| Crystal | Symmetry | Method | Result |
|---|---|---|---|
| RbK₂Cu₃P₂ | R3̄m | PET-MAD-S 1.6 (machine-learned potential) | GH 12.87 GPa; Young's modulus (Voigt–Reuss–Hill average) 33.53 GPa; elastic modulus C11 43.99 GPa; elastic modulus C12 14.14 GPa; elastic modulus C13 22.41 GPa; elastic modulus C33 52.93 GPa |
| La₂PdCu | P4/mmm | PET-OMAD-S (machine-learned potential) | GH 11.06 GPa; Young's modulus (Voigt–Reuss–Hill average) 31.45 GPa; elastic modulus C11 83.97 GPa; elastic modulus C12 60.99 GPa; elastic modulus C13 59.41 GPa; elastic modulus C33 76.89 GPa |
| MgCoPb | P4/nmm | PET-OMat-S (machine-learned potential) | GH 13.82 GPa; Young's modulus (Voigt–Reuss–Hill average) 38.11 GPa; elastic modulus C11 103.0 GPa; elastic modulus C12 19.75 GPa; elastic modulus C13 28.06 GPa; elastic modulus C33 114.0 GPa |
| Nb4Mn4Ni4GaSi3 | P-43m | MACE-MPA-0 (machine-learned potential) | GH 41.79 GPa; Young's modulus (Voigt–Reuss–Hill average) 115.8 GPa; elastic modulus C11 208.9 GPa; elastic modulus C12 149.8 GPa; elastic modulus C44 52.74 GPa; Poisson's ratio νH in the Hill approximation 0.386 |